formula	symmetry	case	functional	remark	result
AuTi	-	(100) slab, ~14 Å thick, outermost Au replaced by Ag	SOGGA	-	density of electronic states g(E) within roughly 0.2 eV on either side of the Fermi level 1.140 states/eV per atom; spin polarization ratio near the Fermi energy 2.19 %; largest atomic spin magnetic moment 0.837 μ_B
L10 VIr	P4/mmm	Pt substituting for V, 1 in 16	PBEsol+DMFT	-	maximum PM-phase persistent d-shell moment 0.620 μ_B; highest instantaneous on-site magnetic moment of the d electrons 1.901 μ_B
cubic strontium ferrate(IV)	-	substitutional tin on the iron site, 1-in-7 replacement	hybrid DFT (HSE06)	doubtful: the cells may differ in a second way, such as a distortion that only some of them made, so their differences needn't come from the stated change	energy of substitution -0.83 eV
Ta4WC2N3	Cm	neutral N-on-C antisite (site 2 of 2), 30-atom cell	hybrid DFT (HSE06)	-	density of electronic states g(E) within roughly 0.4 eV on either side of the Fermi level 0.238 states/eV per atom